DFT results

TiV2CN2 (I4mm) / HSE03 / calculated electronic band gap 0.00 eV